crystal & space group & case & theory & remark & result \\
\hline
4H-SiC & P63mc & interstitial O, 4H polytype, neutral, 1e20 defects/cm³ & r²SCAN + T-matrix and Boltzmann transport & this method missed its lab check; rough, as an atom is too loosely held to be harmonic; its structure depends on the supercell's size & mean phonon-defect scattering rate (2 THz) 0.20 ns⁻¹; mean phonon-defect scattering rate (3 THz) 2.8 ns⁻¹; mean phonon-defect scattering rate (4 THz) 1.9 ns⁻¹; mean phonon-defect scattering rate (6 THz) 19 ns⁻¹; mean phonon-defect scattering rate (8 THz) 81 ns⁻¹; mean phonon-defect scattering rate (12 THz) 61 ns⁻¹ \\
diamond cubic Si & Fd-3m & interstitial Fe, charge +1, 3 unpaired electrons, no free-carrier scattering, 1e20 defects/cm³ & r²SCAN + T-matrix and Boltzmann transport & this method missed its lab check on dopants that give free carriers; leaves out scattering by the defect's spin or reorientation; rough, as its electronic state depends on the k-points & mean phonon-defect scattering rate (1 THz) 0.14 ns⁻¹; mean phonon-defect scattering rate (1.5 THz) 0.93 ns⁻¹; mean phonon-defect scattering rate (2 THz) 5.6 ns⁻¹; mean phonon-defect scattering rate (3 THz) 68 ns⁻¹; mean phonon-defect scattering rate (4 THz) 78 ns⁻¹; mean phonon-defect scattering rate (6 THz) 91 ns⁻¹ \\
beta-silicon nitride & P6$_3$/m, no. 176 & hafnium atom occupying a silicon lattice site, with 1 × 10²⁰ cm⁻³ of charge-neutral defects & PBEsol (partly with r²SCAN force constants) + T-matrix and Boltzmann transport & the same calculation in r2SCAN missed its lab check; this method makes the pure crystal's conductivity far too high & mean phonon-defect scattering rate (2 THz) 28 ns⁻¹; mean phonon-defect scattering rate (3 THz) 510 ns⁻¹; mean phonon-defect scattering rate (4 THz) 350 ns⁻¹; mean phonon-defect scattering rate (6 THz) 120 ns⁻¹; mean phonon-defect scattering rate (8 THz) 150 ns⁻¹; mean phonon-defect scattering rate (12 THz) 110 ns⁻¹ \\
wurtzite AlN & P63mc & Li on Al's site, charge -2, no free-carrier scattering, 1e20 defects/cm³ & r²SCAN + T-matrix and Boltzmann transport & this method missed its lab check on dopants that give free carriers; the defect's scattering is probably a little low & mean phonon-defect scattering rate (2 THz) 0.30 ns⁻¹; mean phonon-defect scattering rate (3 THz) 1.5 ns⁻¹; mean phonon-defect scattering rate (4 THz) 4.7 ns⁻¹; mean phonon-defect scattering rate (6 THz) 24 ns⁻¹; mean phonon-defect scattering rate (8 THz) 83 ns⁻¹; mean phonon-defect scattering rate (12 THz) 70 ns⁻¹ \\